Simulation summary

Formula	Space group	System	Theory	Result	experiment
β-WB	Cmcm	-	DFT (r2SCAN)	mass density 15.62 g/cm3; decomposition energy (negative if stable) 15 meV per atom; crystal binding energy relative to isolated atoms 7.44 eV/atom; electronic density of states at the Fermi level N(EF) 0.38 per eV per atom	density = 16 g/cm³ (β); WB (tetragonal, I41/amd): cohesive energy = 7.73 eV per atom (atomization energy from thermochemical data at 298 K)
BiNaO₃	R3c	species: O2	DFT (r2SCAN)	O₂ release energy 0.46 eV per molecule; mass of O₂ liberated in step 1 per unit mass of starting material 2.9 %	-